DFT results

PBE0-D3(BJ)//ωB97X-D3(BJ) predicts that Br atom elimination from MnBr(CO) upon gas-phase electron capture to leave the Mn(CO)⁻ anion (remark: not checked against measurements) has a thermodynamic energy threshold E$_{thr}$ at 0 K of 3.35 eV.

PBE0-D3(BJ)//ωB97X-D3(BJ) predicts that the gas-phase dissociative ionization e⁻ + Rh(allyl)(CO) → Rh(CO) + allyl⁺ + 2 e⁻ (remark: not checked against measurements) has a thermodynamic energy threshold E$_{thr}$ at 0 K of 11.00 eV.

ωB97M-V//ωB97X-D3(BJ) predicts that the gas-phase dissociative electron attachment e⁻ + Ta(NtBu)(NEt2) → Ta(NEt2) + NtBu⁻ (remark: not checked against measurements) has a thermodynamic energy threshold E$_{thr}$ at 0 K of 5.55 eV.

ωB97M-V//ωB97X-D3(BJ) predicts that the gas-phase dissociative ionization e⁻ + ZnEt(NHMe) → ZnEt⁺ + NHMe + 2 e⁻ (remark: not checked against measurements) has a thermodynamic energy threshold E$_{thr}$ at 0 K of 10.16 eV.

r2SCAN-D4//ωB97X-D3(BJ) gives the gas-phase dissociative ionization e⁻ + ZnEt(OMe) → Zn(OMe)⁺ + C2H5 + 2 e⁻ (remark: not checked against measurements) a thermodynamic energy threshold E$_{thr}$ at 0 K of 11.21 eV.

ωB97M-V//ωB97X-D3(BJ) gives the reaction RuClBr(g) + e⁻ → RuBr⁺(g) + Cl(g) + 2e⁻ (remark: not checked against measurements) a thermodynamic energy threshold E$_{thr}$ at 0 K of 11.96 eV.

B2GP-PLYP-D3(BJ)//ωB97X-D3(BJ) predicts that the gas-phase dissociative electron attachment e⁻ + BMeCl → BCl⁻ + CH3 (remark: not checked against measurements) has a thermodynamic energy threshold E$_{thr}$ at 0 K of 2.89 eV.

PBE0-D3(BJ)//ωB97X-D3(BJ) gives Cl⁺ fragment ion production via e⁻ + IrCl(CO)$_2$ → Ir(CO)$_2$ + Cl⁺ + 2e⁻ in the gas phase (remark: not checked against measurements) a thermodynamic energy threshold E$_{thr}$ at 0 K of 16.97 eV.

ωB97M-V//ωB97X-D3(BJ) gives the gas-phase dissociative electron attachment e⁻ + PhNHMe → C7H8N (SMILES C[N]c1ccccc1) + H⁻ (parent molecule: N-methylaniline) (remark: not checked against measurements) a thermodynamic energy threshold E$_{thr}$ at 0 K of 3.01 eV.

PBE0-D3(BJ)//ωB97X-D3(BJ) gives the gas-phase dissociative electron attachment e⁻ + Al(EtCp)Me → Al(EtCp) + CH3⁻ (remark: not checked against measurements) a thermodynamic energy threshold E$_{thr}$ at 0 K of 1.21 eV.

B2GP-PLYP-D3(BJ)//ωB97X-D3(BJ) gives the dissociative (e,2e) ionization of gas-phase TiCl$_3$(NH$_2$) to NH$_2$⁺ and neutral TiCl$_3$ (remark: not checked against measurements) a thermodynamic energy threshold E$_{thr}$ at 0 K of 14.59 eV.

B2GP-PLYP-D3(BJ)//ωB97X-D3(BJ) gives the gas-phase dissociative ionization e⁻ + InMe2(SiH3) → InMe2⁺ + SiH3 + 2 e⁻ (remark: not checked against measurements) a thermodynamic energy threshold E$_{thr}$ at 0 K of 8.44 eV.

B2GP-PLYP-D3(BJ)//ωB97X-D3(BJ) gives the gas-phase dissociative ionization e⁻ + ZnEt(OEt) → Zn(OEt)⁺ + C2H5 + 2 e⁻ (remark: not checked against measurements) a thermodynamic energy threshold E$_{thr}$ at 0 K of 11.06 eV.

ωB97M-V//ωB97X-D3(BJ) gives the electron-induced dipolar dissociation of gaseous GeFBr$_2$ into F⁻ and GeBr$_2$⁺ (remark: not checked against measurements) a thermodynamic energy threshold E$_{thr}$ at 0 K of 9.53 eV.

CCSD(T)//ωB97X-D3(BJ) gives the gas-phase dissociative ionization e⁻ + GaCpMe → GaCp + CH3⁺ + 2 e⁻ (remark: not checked against measurements) a thermodynamic energy threshold E$_{thr}$ at 0 K of 10.05 eV.

CCSD(T)//ωB97X-D3(BJ) gives the gas-phase dissociative electron attachment e⁻ + GeMe2I2 → GeMeI2⁻ + CH3 (remark: not checked against measurements) a thermodynamic energy threshold E$_{thr}$ at 0 K of 0.12 eV.

PBE0-D3(BJ)//ωB97X-D3(BJ) gives the reaction FCO(g) + e⁻ → CF⁺(g) + O(g) + 2e⁻ (remark: not checked against measurements) a thermodynamic energy threshold E$_{thr}$ at 0 K of 16.37 eV.

ωB97M-V//ωB97X-D3(BJ) predicts that the gas-phase dissociative electron attachment e⁻ + Te(SiMe3)F → Te(SiMe3)⁻ + F (remark: not checked against measurements) has a thermodynamic energy threshold E$_{thr}$ at 0 K of 1.27 eV.

ωB97M-V//ωB97X-D3(BJ) predicts that the gas-phase dissociative ionization e⁻ + PdMe2 → PdMe + CH3⁺ + 2 e⁻ (remark: not checked against measurements) has a thermodynamic energy threshold E$_{thr}$ at 0 K of 11.75 eV.

r2SCAN-D4//ωB97X-D3(BJ) gives the gas-phase ion-pair formation e⁻ + MoCl3(NMe2) → MoCl2(NMe2)⁺ + Cl⁻ + e⁻ (remark: not checked against measurements) a thermodynamic energy threshold E$_{thr}$ at 0 K of 7.50 eV.

ωB97M-V//ωB97X-D3(BJ) gives H atom elimination from GeH$_3$(NiPr$_2$) upon gas-phase electron capture to leave the GeH$_2$(NiPr$_2$)⁻ anion (remark: not checked against measurements) a thermodynamic energy threshold E$_{thr}$ at 0 K of 1.78 eV.

CCSD(T)//ωB97X-D3(BJ) predicts that the electron-attachment-induced cleavage of vapor-phase W(O)H into neutral WH and the atomic oxygen anion (remark: not checked against measurements; some of this molecule's thresholds have a large triples correction) has a thermodynamic energy threshold E$_{thr}$ at 0 K of 5.78 eV.

B2GP-PLYP-D3(BJ)//ωB97X-D3(BJ) predicts that the gas-phase EI fragmentation Li(OH) + e⁻ → [OH]⁺ + Li + 2e⁻ (remark: not checked against measurements) has a thermodynamic energy threshold E$_{thr}$ at 0 K of 17.25 eV.

ωB97M-V//ωB97X-D3(BJ) predicts that the electron-attachment-induced cleavage of vapor-phase GeF(NH$_2$)$_2$ into neutral Ge(NH$_2$)$_2$ and the atomic fluorine anion (remark: not checked against measurements) has a thermodynamic energy threshold E$_{thr}$ at 0 K of -0.12 eV.